According to HSE06 hybrid DFT, the N–N complex (N_O–N_O) in monoclinic HfO2 in No. 14 (charge +3, spin 1/2, on the O site with 3 Hf at a mean 2.08 Å and the O site with 3 Hf at a mean 2.08 Å, about C1 symmetry, nucleus: O with 4 Hf at 2.03 to 2.32 Å, 3.59 Å from the atom with the most spin) has a Fermi contact hyperfine coupling a_iso of ¹⁷O of -3.23 MHz, a ¹⁷O anisotropic HFCC A_aniso (A∥ = A_iso + 2A_aniso) of -1.62 MHz, a ¹⁷O quadrupolar coupling constant C_Q of 0.94 MHz, an electric field gradient asymmetry parameter of 0.01, an atomic spin population (Voronoi partitioning) of 0.011 electrons and an atomic p spin population ρ_p (PAW sphere) of 0.007 electrons.

According to B2GP-PLYP-D3(BJ)//ωB97X-D3(BJ), the gas-phase dissociative electron attachment e⁻ + Ta(NtBu)(NEtMe) → Ta(NEtMe)⁻ + NtBu (remark: not checked against measurements) has a thermochemical threshold E_th(0 K) of 6.22 eV.

At the rev-vdW-DF2 level, Si2Cl6 adsorbed on Si-terminated CoSi2(111) precovered with 2.0 Co(Cp) per nm² (A = 1.49 nm²) shows a net atoms-in-molecules (AIM) charge of the adsorbate of -0.09 e, a ΔΦ_ads of 0.23 eV and a highest harmonic vibrational frequency of the adsorbate of 591 cm-1.

According to transition-state theory with Eckart tunneling on ωB97M-V//ωB97X-D3(BJ), the gas-phase silylation InCp + SiH4 → In(SiH3) + CpH (remark: not checked against measurements) has a log10(k_∞/k_coll) at 100 °C of -31.8, a log10(k_∞/k_coll) at 200 °C of -25.8, a log10(k_∞/k_coll) at 300 °C of -21.8 and a log10(k_∞/k_coll) at 400 °C of -18.9.

At the r2SCAN+rVV10 level, Cd-doped m-Hf0.5Zr0.5O2 (P21/c), 6.25 cat% Cd, with 3.12% compensating O vacancies (cell and ions relaxed to zero stress, single Hf15Zr15Cd2O62 SQS cell) shows an effective coordination number of O of 3.4 and an average bond length l_av of O of 2.133 angstrom.

According to PBEsol (partly with r2SCAN force constants) + T-matrix and Boltzmann transport, a substitutional Zr impurity at the C site (Zr_C) in 3C-SiC in No. 216 (q = +2, Zr relaxed off-site to a vacancy–interstitial-like geometry, no electron–phonon scattering, defect density 1e20 cm⁻³) (remark: the same calculation in r2SCAN missed its lab check on dopants that give free carriers; the defect's scattering is probably a little low; from a small supercell, whose images affect the defect strongly) has a mode-averaged phonon-defect scattering rate at ν = 2 THz of 1.6 ns⁻¹, a mode-averaged phonon-defect scattering rate at ν = 3 THz of 13 ns⁻¹, a mode-averaged phonon-defect scattering rate at ν = 4 THz of 120 ns⁻¹, a mode-averaged phonon-defect scattering rate at ν = 6 THz of 320 ns⁻¹, a mode-averaged phonon-defect scattering rate at ν = 8 THz of 220 ns⁻¹ and a mode-averaged phonon-defect scattering rate at ν = 12 THz of 220 ns⁻¹.

At the PBE0-D3(BJ)/SMD//B3LYP-D4 with no outer waters and a literature proton hydration energy level, the reaction [Zr(OH)2(H2O)6]²⁺ ⇌ [Zr(OH)3(H2O)3]⁺ + 2 H2O + H⁺ in aqueous solution (remark: the same calculation in ωB97M-V/SMD missed its lab check; the method's mean absolute error on like measurements is 4.1 log units) shows a pK_a at 25 °C of -4.9.

At the r2SCAN meta-GGA level, an O atom (bonded to 2 In and 2 Ga; to 2 In and 1 Ga without the defect; 3.41 Å from the defect) at interstitial H (charge -1; as a hydroxyl; nearest metals Ga at 2.4 Å, In at 2.5 Å, Zn at 2.6 Å, In at 2.6 Å and Ga at 3.5 Å) in a-InGaZnO4 model prepared by cooling at 3 K/ps (remark: such values missed their lab check; a learned potential made the glass; metals trap two of the electrons, and in HSE06 such forms are almost never as stable as charge +1; includes a lasting rearrangement of the glass) shows an electric quadrupole coupling constant C_Q of the O-17 nucleus of -1.55 MHz and a quadrupolar asymmetry parameter η_Q of 0.17.

At the B3LYP-D4/C-PCM level, TS2 of the aqueous Si(NH2)3-NHSi(CH3)3 + H2O reaction assisted by H3PO4 (Si–N cleavage, cluster model of SiCN) (3 further explicit waters, etchant at 1 mol/L, associative path; at this point: 2 H transfers) shows a silicon–nitrogen separation along the bond to the leaving group of 1.747 angstrom and an unsigned wavenumber of the imaginary mode of 983 cm-1.

At the PBEsol + Boltzmann transport with a constant relaxation time level, hexagonal YMgTl in No. 189 (r2SCAN-relaxed structure) (remark: the same calculation in r2SCAN missed its lab check on Hall coefficients for a constant mean free path; the mean Hall coefficient's sign depends on the scattering that is assumed; so anisotropic that a polycrystal's value can lie far from the mean) shows a normal Hall coefficient at 295 K (low field along a, negative for n-type conduction) of -32.0 ×10⁻¹⁰ m³/C, a R_H (ordinary, B → 0, B ∥ c, T = 295 K, negative if electron-like) of 217 ×10⁻¹⁰ m³/C and an ordinary Hall coefficient R_0 in the weak-field limit at 295 K, averaged over directions (negative for electron-like carriers) of 51.1 ×10⁻¹⁰ m³/C.

According to optB88-vdW//rev-vdW-DF2, CF3 on the (211) surface of iridium (remark: the same calculation in rev-vdW-DF2 missed its lab check) has a formation energy referenced to gas-phase HF, CH4 and H2 of 1.63 eV.

At the r2SCAN+rVV10//rev-vdW-DF2 level, atomic Sc adsorbed on Sc/Si-terminated ScSi(010) (axes c < a < b) (remark: the same calculation in rev-vdW-DF2 missed its lab check; the program warned about an electronic state) shows an E_form relative to bulk Sc of 1.45 eV.